{"compound": "Ra₂CeOsO₆", "space_group": "Fm3̄m", "method": "r2SCAN+U", "density [g/cm³]": 9.35, "energy above competing phases [meV/atom]": -51}